Calculated properties

PBE predicts that BaF4Pb [P4/mmm, #123] (remark: doubtful: it includes the strain energy of another functional's geometry) has an excess enthalpy over a mechanical mixture of Fm-3m PbF2 and Fm-3m BaF2 of 5.462 meV atom⁻¹.